## CaSr<sub>5</sub> (P4/mmm)
PBEsol results
formation enthalpy: 0.01 eV atom⁻¹

## Ga<sub>6</sub>MnZn<sub>6</sub> (C2/m)
PBEsol results
formation enthalpy: 0.01 eV atom⁻¹

## Cu<sub>3</sub>STe<sub>3</sub>V (R3m)
r2SCAN results
formation enthalpy: -0.41 eV atom⁻¹

## hexagonal O<sub>3</sub>W (P6/mmm)
r²SCAN+rVV10 results
formation enthalpy: -2.27 eV atom⁻¹
measured: O3W (P21/c): formation enthalpy -195.7 kcal/mol (298 K)

## SnP2 (Pa-3)
r2SCAN results
remark: doubtful
formation enthalpy: -0.04 eV atom⁻¹

## Tl2CS3 (C2/c)
PBEsol results
formation enthalpy: -0.06 eV atom⁻¹
measured: Tl2CS3 (phase not stated): formation enthalpy -87.9 kJ/mol (298 K)

## BaMo<sub>3</sub>Se<sub>3</sub> (P6<sub>3</sub>/m)
HSE06 results
remark: doubtful: it includes the strain energy of another functional's geometry
formation enthalpy: -0.96 eV atom⁻¹

## NbTa<sub>4</sub>V<sub>2</sub> (P2<sub>1</sub>/m)
PBEsol results
formation enthalpy: 0.04 eV atom⁻¹

## Ta2MoVS8 (Pmm2)
optB86b-vdW results
remark: doubtful: it includes the strain energy of another functional's geometry
formation enthalpy: -1.13 eV atom⁻¹

## CsS<sub>2</sub>Sc (P6<sub>3</sub>/mmc)
r²SCAN+rVV10 results
formation enthalpy: -2.08 eV atom⁻¹

## neodymium ruthenium germanide (NdRu2Ge2) (I4/mmm)
PBEsol results
formation enthalpy: -0.66 eV atom⁻¹

## MgNi2In (P63/mmc)
PBEsol results
formation enthalpy: -0.17 eV atom⁻¹

## Ti2B (C2/m)
PBEsol results
formation enthalpy: -0.57 eV atom⁻¹

## Sr4Te3 (R-3m)
PET-OMat-S (machine-learned potential) results
formation enthalpy: -1.44 eV atom⁻¹

## CdS<sub>2</sub>Zn (Pmn2<sub>1</sub>)
r²SCAN+D3(BJ)+SOC results
remark: doubtful: it includes the strain energy of another functional's geometry
formation enthalpy: -0.92 eV atom⁻¹

## YIr2P2 (P4/nmm)
PET-MAD-S 1.6 (machine-learned potential) results
formation enthalpy: -1.12 eV atom⁻¹

## Ag<sub>3</sub>Br<sub>6</sub>Cl<sub>2</sub>I (C2/m)
PBEsol results
formation enthalpy: -0.30 eV atom⁻¹

## Co<sub>3</sub>Ge<sub>3</sub>MoSi (P1)
rMS-RPBEl results
remark: doubtful: it includes the strain energy of another functional's geometry
formation enthalpy: -0.19 eV atom⁻¹

## MgAlGaO4 (Imma)
r2SCAN results
formation enthalpy: -2.86 eV atom⁻¹

## IrRhGa8Al2 (I422)
r2SCAN results
formation enthalpy: -0.36 eV atom⁻¹

## In<sub>2</sub>NSc<sub>6</sub> (Fm-3m)
PBEsol results
formation enthalpy: -0.81 eV atom⁻¹

## V2MnBr6 (C2/m), sheet, 1 layer
optB86b-vdW results
remark: not the ground state; doubtful: it includes the strain energy of another functional's geometry
formation enthalpy: -0.98 eV atom⁻¹

## CdSn<sub>4</sub>Te<sub>5</sub> (I4)
LDA results
remark: doubtful: it includes the strain energy of another functional's geometry
formation enthalpy: -0.28 eV atom⁻¹

## Hf4Zr4C4N (C2/m)
r2SCAN results
formation enthalpy: -1.05 eV atom⁻¹